Computed values

PBEsol gives orthorhombic HfMoGe (space group Pnma, orthorhombic) (+1% biaxial strain in the (010) plane) a volume of 16.9 Å³ per atom. HSE06 gives cubic TiCu2Ga (space group Fm-3m, cubic) a volume of 13.4 Å³ per atom. vdW-DF3-opt2 predicts that trigonal W2TiSe4Te2 (space group P3m1, trigonal) has a volume of 22.9 Å³ per atom. WC predicts that tetragonal Y2ZrO3 (space group I4/mmm, tetragonal) (on the lattice of Y2ZrN3) (remark: doubtful) has a density of states within about 0.2 eV of the Fermi level of 0.352 states/eV per atom. rSCAN gives Zr2AuZn (space group P4mm) a density of states within about 0.2 eV of the Fermi level of 0.356 states/eV per atom and a mean Fermi velocity of 5.128 10⁵ m/s. SevenNet-l3i5 (machine-learned potential) predicts that tetragonal YRu2B2 (space group I4/mmm, tetragonal) has a formation energy of -0.51 eV per atom. PBEsol gives rhombohedral IGZO (space group R3m, rhombohedral) (-1.5% uniaxial strain along [1-100]) a volume of 11.6 Å³ per atom. r²SCAN+rVV10 predicts that orthorhombic Hf2AuNi (space group Amm2, orthorhombic) has a density of states within about 0.2 eV of the Fermi level of 0.765 states/eV per atom and a mean Fermi velocity of 2.942 10⁵ m/s. r2SCAN predicts that trigonal Hf2NbSe2Te4 (space group P3m1, trigonal) (remark: doubtful: it includes the strain energy of another functional's geometry) has a formation energy of -1.00 eV per atom. SevenNet-0 (machine-learned potential) predicts that rhombohedral ZnHfO3 (space group R-3, rhombohedral) has a volume of 11.9 Å³ per atom. rVV10 predicts that trigonal GeSc4STe6 (space group P-3m1, trigonal) has a volume of 28.6 Å³ per atom. r2SCAN predicts that hexagonal zinc telluride (space group P63mc, hexagonal) (at 0.5 GPa) has a lattice constant a of 4.299 Å, a lattice constant c of 7.073 Å, a density of 5.662 g/cm³, a mean distance to the nearest neighbour of 2.638 Å, a shortest distance from Zn to its first shell of neighbours of 2.638 Å and a longest distance from Zn to its first shell of neighbours of 2.643 Å. Measurements on ZnTe (sphalerite, F-43m) at ambient pressure find a density of 5645 kg/m³. Measurements on ZnTe (wurtzite, P63mc) at ambient pressure find a = 4.31, c = 7.09 Å (298 K). Hartree-Fock gives CaPbGa2O5 (space group Cm) (remark: doubtful: it includes the strain energy of another functional's geometry) an energy of mixing from Ca2Ga2O5 and Pb2Ga2O5 in the Ima2 structure of 23.39 meV/atom. PBEsol+D3(BJ) predicts that tetragonal Ba2BeN2 (space group I4/mmm, tetragonal) (-0.75% uniaxial strain along [100]) (remark: without LO-TO splitting) has a highest zone-center phonon frequency of 1213 cm⁻¹. vdW-DF-C09 predicts that cubic Cs2NaCdF6 (space group Fm-3m, cubic) (at 4 GPa) (remark: doubtful: the average over energy may be far from the value at the Fermi level itself, and can even change the other way) has a density of states within about 0.2 eV of the Fermi level of 0.842 states/eV per atom. r2SCAN gives cubic Pd2NiSn (space group Fm-3m, cubic) (on the lattice of Pd2AgSn) a net magnetic moment of 0.14 μB per atom. PBEsol gives tetragonal MgNi2P2 (space group I4/mmm, tetragonal) a bulk modulus of 147 GPa. PBEsol predicts that orthorhombic Au3AsS4 (space group Pmn21, orthorhombic) has a theoretical smallest direct gap of 0.206 eV. HSE06+D3(BJ) gives 4Hb-tantalum(IV) sulfide a density of states within about 0.4 eV of the Fermi level of 0.404 states/eV per atom. LDA gives tetragonal magnesium selenate (space group I-4, tetragonal) a theoretical smallest direct gap of 4.236 eV. GFN1-xTB (tight binding) gives orthorhombic Ti3NbC2N2 (space group Cmmm, orthorhombic) a bulk modulus of 255 GPa. PBEsol predicts that orthorhombic Ti3GaB4 (space group Pmmm, orthorhombic) has a formation energy of -0.92 eV per atom. LDA gives NaCuHgSnSSe3 (space group P1) a theoretical band gap of 0.00 eV. PBEsol predicts that monoclinic MoVSi2 (space group P2/m, monoclinic) has a volume of 13.4 Å³ per atom.